DFT results

Au (100)/NaInSe$_2$ (10-14) interface by r2SCAN+rVV10 (remark: this method failed a lab check: work of separation) => interfacial work of separation 0.895 J m-2
TiS$_2$ (0001)/Bi$_2$O$_3$ (010) interface by r2SCAN+rVV10 => interfacial work of separation 0.277 J m-2, closest atomic contact across the interface 2.96 Å, interface dipole barrier 0.851 eV
SnF$_4$ (001)/rhombohedral MoS$_2$ (0001) junction by r2SCAN+rVV10 with HSE06 band edges => valence band offset of SnF$_4$ with respect to MoS$_2$ -5.68 eV, conduction band offset of SnF$_4$ with respect to MoS$_2$ -1.55 eV
PdGa (110)/cubic PbTiO$_3$ (110) interface by r2SCAN+rVV10 (remark: this method failed a lab check: work of separation) => interfacial work of separation 1.08 J m-2